Q: What does transition-state theory on r2SCAN+rVV10 give for the reaction Sb (adatom) + Si (top layer) → Sb (top layer) + Si (adatom) (an adatom's exchange into the top layer) on clean strained Si(001)-(2×1), ε∥ = −3.0% (A = 2.22 nm² per surface cell) (remark: not checked against measurements)?
A: The log10 k (k in s⁻¹) at 400 °C is 4.1, the log10 k (k in s⁻¹) at 600 °C is 6.2, the log10 k (k in s⁻¹) at 800 °C is 7.4 and the log10 k (k in s⁻¹) at 1000 °C is 8.3.

Q: What does DD-PBE0 on HSE06 geometries give for a nitrogen–silicon divacancy (Vac_{N}–Vac_{Si}) in β-silicon nitride (charge 0, spin 1/2, on the N site with 3 Si at a mean 1.73 Å, about Cs symmetry, nucleus: Si with 4 N at 1.70 to 1.77 Å, 3.41 Å from the atom with the most spin, mean of 2 alike)?
A: The spin-up minus spin-down electron count in the atom's Voronoi cell is 0.000 electrons.

Q: What does r2SCAN-D4//ωB97X-D3(BJ) give for the fragmentation of an isolated Si2H5Cl molecule into SiH2Cl⁻ and SiH3 upon electron attachment (parent molecule: chlorodisilane) (remark: not checked against measurements)?
A: The thermodynamic threshold energy at 0 K is 1.31 eV.

Q: What does LAK ΔSCF on r2SCAN geometries give for an In atom (with a share of the trapped electrons; neighbours O at 2.18, 2.19, 2.20 and 2.22 Å; nearest metal In at 2.85 Å; 2.13 Å from the defect) at an O vacancy holding one H (charge -1; as H on metal; the missing O was bonded to 2 In and 1 Ga; nearest metals In at 1.9 Å, Ga at 1.9 Å, In at 2.1 Å, Zn at 3.9 Å and Zn at 3.9 Å) in amorphous InGaZnO4 of low density (5.53 g/cm³) (remark: not checked against measurements; a learned potential made the glass; metals trap two of the electrons, and in HSE06 such forms are almost never as stable as charge +1; without the cell's charged background, about 0.2 eV higher per unit of positive charge)?
A: The In 3d core-level shift (CLS) from the mean In binding energy in the pristine film is -0.45 eV.

Task: estimate the LDA on r2SCAN+rVV10 geometries result for a Pca2_1 Hf0.5Zr0.5O2 (100) slab in vacuum (3 cation layers) (adsorbate-free, polar axis c, Hf and Zr ordered in alternate layers, +/− faces defined by the as-cleaved polarization) (remark: not checked against measurements).
Answer: E(parent bulk) − E(monoclinic P21/c bulk) 43.3 meV per cation

Q: What does rev-vdW-DF2//r2SCAN+rVV10 give for the reaction GaCl* + F* + SiCl4(g) → GaCl2* + SiFCl3(g) at a top Ga atom (originally bonded to 3 N and 3 F) on GaN(0001), with three F for every four top Ga atoms (1.40 nm² cell) (remark: not checked against measurements; the polar slab has an unscreened field)?
A: The ΔE_uptake of the ligand is -0.86 eV.

Task: estimate the r2SCAN+rVV10 result for B2H6 adsorbed on fluorinated α-Al2O3(0001), with 15.3 bridging F per nm² (coverage 0.73 per nm², intact).
Answer: shortest adsorbate-surface B(ads)···F(surf) contact (non-bonded) 3.05 angstrom and maximum adsorption-induced B–H bond length change 0.003 angstrom

Task: estimate the r2SCAN meta-GGA result for a Ga atom (neighbours O at 1.89, 1.91, 1.92, 1.97 and 2.07 Å; nearest metal Ga at 2.86 Å; 4.48 Å from the defect) at an O vacancy (charge +1; the missing O was bonded to 3 Ga; nearest metals Ga at 1.8 Å, Ga at 2.1 Å, Ga at 3.0 Å, Ga at 3.2 Å and Ga at 3.3 Å) in Ga2O3 in the amorphous state (remark: not checked against measurements; a learned potential made the glass; this method's Ga and In couplings were 30 to 70% too small in two measured radicals; the isotropic part lacks core polarization; this form is never the stable one in HSE06).
Answer: isotropic ⁶⁹Ga hyperfine interaction A_iso 25.3 MHz, principal hyperfine parameter Aii(⁶⁹Ga), smallest by absolute value 24.4 MHz, intermediate-magnitude ⁶⁹Ga A-tensor principal component 24.5 MHz and ⁶⁹Ga hyperfine principal value (largest in magnitude) 27.1 MHz

Q: What does LAK with a full core hole on r2SCAN geometries give for an O atom (neighbours In at 2.14 Å (which has 6 O), In at 2.17 Å (6 O), In at 2.20 Å (6 O)) in amorphous mixed oxide of indium, gallium and zinc in the atomic proportions 10:1:1 (quenched structure 1, no defects, broadening of 1 eV, energy axis shifted so the ZnO peak matches experiment) (remark: such values missed their lab check; a learned potential made the glass)?
A: The X-ray absorption onset E_onset at the O K edge (0.25 Mb criterion) is 531.53 eV, the E_centroid (O K-edge XAS, 528–548 eV) is 537.87 eV, the O K-edge XANES peak energy (peak 1 of 3) is 533.2 eV, the hν at the 2nd of 3 O K-edge absorption maxima is 537.4 eV and the O K-edge photoabsorption peak location (no. 3 of 3) is 546.0 eV.

Q: What does RPBE//r2SCAN+rVV10 give for the ligand transfer F* + TiCl4 → Cl* + TiFCl3, which hands Cl to a top Al atom (originally bonded to 5 F) on α-AlF3(01-12), five-coordinated site (surface area of 1.92 nm² per cell) (remark: r2SCAN+rVV10 missed its lab check on barriers; a higher saddle may lie on the way; a lower path may exist; the saddle may be that of another motion)?
A: The intrinsic activation energy (relative to the adsorbed reactant) is 0.85 eV, the relative energy of the transition state, with the separated reactants as zero is 0.92 eV and the reverse barrier height referenced to the adsorbed products is -0.30 eV.

Q: What does r2SCAN meta-GGA give for manganese replacing hafnium (Mn_{Hf}) in monoclinic hafnium oxide (P2_1/c) (total spin moment of 4 μB in the -1 charge state and 5 μB in the -2 charge state) (remark: such barriers missed their lab check, and real ones can be far lower)?
A: The Marcus barrier for electron capture in charge state -1 is 0.14 eV.

Q: What does transition-state theory on rev-vdW-DF2//r2SCAN+rVV10 give for the reaction Si2H6(g) → Si2H5* + H* (dissociative adsorption) at two bonded surface atoms (bare Si and bare Si) on otherwise H-covered Si(110) (1.25 nm² cell) (remark: r2SCAN+rVV10 missed its lab check on barriers)?
A: The log10(rate/s⁻¹) per free site from the gas at 1 Torr, 400 °C is 1.8, the log10(rate/s⁻¹) per free site from the gas at 1 Torr, 600 °C is 1.8, the log10(rate/s⁻¹) per free site from the gas at 1 Torr, 800 °C is 1.8, the log10(rate/s⁻¹) per free site from the gas at 1 Torr, 1000 °C is 1.8, the log10 of the rate constant in s⁻¹ from the adsorbed state at 400 °C is 9.6 and the log10 of the rate constant in s⁻¹ from the adsorbed state at 600 °C is 10.2.

Q: What does PBEsol on HSE06 geometries give for F on O's site next to F on O's site in α-quartz SiO2 (P3221) (charge -1, spin 1/2, about C1 symmetry, nucleus: F with 1 Si at 1.65 Å, part of the defect, 1.65 Å from the atom with the most spin) (remark: this charge is never the stable one)?
A: The spin-up minus spin-down electron count in the atom's Voronoi cell is 0.034 electrons.

Q: What does r2SCAN + Boltzmann transport with a constant mean free path give for CuAu-type LiBi (r2SCAN-relaxed structure) (remark: this method missed its lab check; a component's sign depends on the scattering that is assumed; so anisotropic that a polycrystal's value can lie far from the mean)?
A: The normal Hall coefficient at 295 K (low field along a, negative for n-type conduction) is 1.47 ×10⁻¹⁰ m³/C, the low-field ordinary Hall coeff. (295 K, B ∥ c, n-type negative) is -0.348 ×10⁻¹⁰ m³/C and the direction-averaged initial slope dρ_H/dB of the ordinary Hall resistivity at 295 K (negative if electron-like) is 0.863 ×10⁻¹⁰ m³/C.

Q: What does rev-vdW-DF2 give for cyclo-CCHCH(O)CHCHCH adsorbed on Ir(211)?
A: The total net Bader charge summed over the adsorbate atoms is -0.64 e, the change in work function due to adsorption of one adsorbate per 1.09 nm² is -0.56 eV and the upper end of the adsorbate's harmonic vibrational spectrum is 3051 cm⁻¹.

Task: estimate the ωB97M(2)//PBE0-D3(BJ) result for the gas-phase reaction CoCp(C2H4)(CO) → CoCp(CO) + C2H4 (remark: this method missed its lab check; far from the other functionals).
Answer: enthalpy of bond dissociation at 298 K 255.0 kJ/mol